We ran AM05 on tantalum tungsten carbide (Ta<sub>3</sub>WC<sub>3</sub>) (R3m, No. 160) and found that its near-Fermi-level density of states (DOS, window half-width ≈ 0.4 eV) is 0.402 states/eV per atom. We ran GGA-PBEsol on the neutral sulfur self-interstitial in SrAg<sub>2</sub>SnS<sub>3</sub>Se (P1, No. 1) (32-atom cell) and found that its calculated largest spacing between adjacent energy levels near the Fermi level is 0.291 eV and its calculated energy separation between the highest filled and lowest empty states is 0.291 eV. We ran SevenNet-l3i5 (machine-learned potential) on vanadium tungsten germanide (VWGe<sub>4</sub>) (P4/mmm, No. 123) and found that its bulk modulus is 137 GPa. We ran WC on arsenic at the selenium position (site 2 of 3) in Ba<sub>2</sub>Se<sub>3</sub>S (P1, No. 1) (1 in 18) and found that its cell spin magnetic moment is 1 μ_B and its largest on-site spin moment is 0.414 μ_B. We ran GGA-PBEsol on copper at the silver position in SrAu<sub>2</sub>Ag<sub>2</sub> intermetallic (I4/mmm, No. 139) (1 in 10) and found that its near-Fermi-level density of states (DOS, window half-width ≈ 0.4 eV) is 0.342 states/eV per atom. When Ag3Cu4 (R-3m) is calculated with r²SCAN, the near-Fermi-level density of states (DOS, window half-width ≈ 0.4 eV) is 0.274 states/eV per atom. We ran HSEsol on the (001) surface plane of CaAuGa intermetallic (C2/m, No. 12) (10.7 Å film) and found that its near-Fermi-level density of states (DOS, window half-width ≈ 0.2 eV) is 0.320 states/eV per atom. When neutral antisite astatine on the strontium sublattice in Sr<sub>2</sub>PAt (R-3m, No. 166) (28-atom cell) is calculated with r²SCAN, the cell spin magnetic moment is 0.998 μ_B and the largest on-site spin moment is 0.220 μ_B. We ran LDA on NbRhCo4 (F-43m) and found that its near-Fermi-level density of states (DOS, window half-width ≈ 0.4 eV) is 1.488 states/eV per atom, its spin polarization ratio near the Fermi energy is -47.28 % and its largest on-site spin moment is 1.248 μ_B. When silicon at the aluminum position (12-fold site) in IrCuAl<sub>2</sub> intermetallic (Cmme, No. 67) (1 in 24) is calculated with GGA-PBEsol, the ΔE<sub>sub</sub> is 0.70 eV. We ran r²SCAN on iodine at the selenium position (next to 1 Sn and 2 V) in VSnS<sub>2</sub>Se<sub>2</sub> (Cm, No. 8) (1 in 12) (remark: doubtful: it includes the strain energy of another functional's geometry) and found that its ΔE<sub>sub</sub> is -0.97 eV. When indium at the magnesium position in magnesium nickel antimonide (MgNi<sub>4</sub>Sb) (F-43m, No. 216) (1 in 4) is calculated with revTPSS, the near-Fermi-level density of states (DOS, window half-width ≈ 0.4 eV) is 0.949 states/eV per atom. We ran HSE06 on iron at the cobalt position (next to 6 Co, 5 Ni and 1 Pd) in Co<sub>3</sub>PdNi<sub>4</sub> intermetallic (Pm, No. 6) (1 in 12) (remark: doubtful: the cells may be in different spin or electronic states, so their differences needn't come from the stated change) and found that its near-Fermi-level density of states (DOS, window half-width ≈ 0.4 eV) is 0.239 states/eV per atom, its spin polarization ratio near the Fermi energy is -8.62 %, its cell spin magnetic moment is 38.17 μ_B and its largest on-site spin moment is 3.316 μ_B. When the (100) surface plane of beryllium boride (Be<sub>4</sub>B) (P4/nmm, No. 129) (8.3 Å film) is calculated with r²SCAN, the mean NN distance is 1.958 Å, the slab thickness between the outermost nuclei is 7.049 Å and the minimum interatomic distance is 1.882 Å. We ran GGA-PBEsol on a (101)-oriented film of Rh<sub>5</sub>Al intermetallic (about 11 Å thick ({331} on the underlying cubic axes), with Co for the outermost Rh) and found that its electron work function is 4.54 eV. When A15 Cr<sub>3</sub>Si is calculated with PBEsol+DMFT, the largest paramagnetic-state d-shell local moment at long times is 0.178 μ_B, the maximum equal-time d-shell moment is 1.918 μ_B and the quasiparticle mass renormalisation is 1.246. When the (10-10) surface plane of indium antimonide (In<sub>3</sub>Sb<sub>2</sub>) (P-3m1, No. 164) (4.2 Å film) is calculated with r²SCAN (remark: doubtful), the near-Fermi-level density of states (DOS, window half-width ≈ 0.2 eV) is 0.668 states/eV per atom. We ran r2SCAN+D3(BJ) on a sheet of ZrSnS4 (P21/m) (2 layers) and found that its ionisation energy is 6.95 eV. We ran GGA-PBEsol on the (100) surface plane of MgRh<sub>2</sub>Ni intermetallic (I-4m2, No. 119) (5.6 Å film) (remark: doubtful) and found that its near-Fermi-level density of states (DOS, window half-width ≈ 0.2 eV) is 1.423 states/eV per atom. When Ag5Cu4 (Fmm2) is calculated with PET-OMat-S (machine-learned potential), the frequency of the lowest Γ-point optical mode (negative values denote imaginary frequencies) is 64.22 cm^-1. When the (11-20) surface plane of ScInAl intermetallic (P-6m2, No. 187) (11.6 Å film) is calculated with GGA-PBEsol, the electron work function is 4.26 eV. When B<sub>3</sub>PN<sub>2</sub> (Cmcm, No. 63) is calculated with evGW0@r2SCAN, the calculated bandgap energy is 1.86 eV. When bromine at the iodine position in a sheet of ThNI (12.5% Br) is calculated with PBEsol+D3(BJ)+SOC, the ionisation energy is 5.65 eV. When the (101) surface of Sc2BiO2 (I4/mmm) (7.0 Å film) is calculated with MS-B86bl (remark: doubtful: the k-mesh, or the interpolation on it, may be too coarse), the electron work function is 2.82 eV. We ran HSE06 on RuCu<sub>3</sub>Zn<sub>4</sub> intermetallic (P4/mmm, No. 123) and found that its near-Fermi-level density of states (DOS, window half-width ≈ 0.4 eV) is 0.261 states/eV per atom. When the (110) surface of Zr5In3 (Fmmm) (10.2 Å film) is calculated with GGA-PBEsol, the electron work function is 4.21 eV. When the (010) surface plane of VMo<sub>4</sub> intermetallic (C2/m, No. 12) (6.6 Å film) is calculated with r²SCAN, the mean NN distance is 2.619 Å, the slab thickness between the outermost nuclei is 4.300 Å and the minimum interatomic distance is 2.613 Å. We ran LDA on the (101) surface plane of V<sub>5</sub>Cr<sub>4</sub>Ni intermetallic (P4/mmm, No. 123) (5.7 Å film) and found that its electron work function is 3.83 eV. We ran HSE06 on the (100) surface plane of indium aluminum nitride (InAl<sub>4</sub>N<sub>5</sub>) (I-4, No. 82) (14.2 Å film) and found that its mean NN distance is 1.885 Å, its slab thickness between the outermost nuclei is 13.63 Å and its minimum interatomic distance is 1.813 Å. When tin at the indium position in ytterbium indium carbide (Yb<sub>3</sub>InC) (Pm-3m, No. 221) (1 in 8) is calculated with BEEF-vdW, the near-Fermi-level density of states (DOS, window half-width ≈ 0.4 eV) is 1.279 states/eV per atom. We ran HSE06 on the (010) surface plane of iridium phosphide (IrP<sub>2</sub>) (P2<sub>1</sub>/c, No. 14) (5.8 Å film) and found that its electron affinity is 4.65 eV. When a neutral zirconium vacancy (site 1 of 2) in hafnium zirconium nitride (Hf<sub>3</sub>Zr<sub>2</sub>N<sub>5</sub>) (Cm, No. 8) (30-atom cell) is calculated with optB86b-vdW, the near-Fermi-level density of states (DOS, window half-width ≈ 0.4 eV) is 0.316 states/eV per atom.